Simulation summary

Calculations on Pb$_{2}$CaTe$_{3}$ [C2/c] with PET-MAD-S 1.6 (machine-learned potential) yield a formation energy of -0.98 eV per atom.
With HSEsol, we obtain for LuHO$_{2}$ [P2$_{1}$/m] (on the lattice of DyHO2) a computed band gap of 5.25 eV.
Calculations on Al$_{4}$Pd$_{5}$Hf [P4/mmm] with PET-OMat-S (machine-learned potential) yield a bulk modulus of 146 GPa.
Calculations on Cu$_{4}$Zn$_{2}$Ir [R3m] with DFT-PBEsol yield a volume of 12.6 Å³ per atom.
With DFT-HSE06, we obtain for Cd6Si2NF [Fm-3m] a density of states within about 0.2 eV of the Fermi level of 0.250 states/eV per atom.
Calculations on Ni$_{2}$Hf$_{2}$SiGe$_{3}$ [Amm2] with DFT-HSE06 yield a density of states within about 0.2 eV of the Fermi level of 0.184 states/eV per atom.
With DFT (LDA), we obtain for cubic NbSrO$_{3}$ a computed band gap of 0.00 eV.
Calculations on NiAlMo$_{8}$Ti$_{2}$ [P$\bar{1}$] (at 6 GPa) with DFT-r2SCAN yield a density of states within about 0.4 eV of the Fermi level of 0.899 states/eV per atom.
Calculations on beta-PbO2 [P42/mnm] (+3% biaxial strain in the (001) plane, other dimensions held) with SCAN+rVV10 yield an energy relative to the unstrained cell of 17.28 meV/atom and a mean in-plane stress, positive in tension of 6.887 GPa.
Calculations on H$_{3}$Se$_{2}$ [P1] with HSE06+D3(BJ) yield a mean electron effective mass of 0.47 electron masses.
With DFT-r2SCAN, we obtain for C$_{3}$H$_{9}$ClSi [P2$_{1}$/m] (+1.8% shear strain between [001] and [010]) a mean electron effective mass of 0.54 electron masses.
Calculations on CuPdCa$_{2}$P$_{2}$ [P$\bar{6}$m2] (+2% biaxial strain in the (0001) plane, other dimensions held) with DFT-PBEsol yield a density of states within about 0.2 eV of the Fermi level of 0.293 states/eV per atom, an energy relative to the unstrained cell of 12.01 meV/atom and a mean in-plane stress, positive in tension of 5.004 GPa.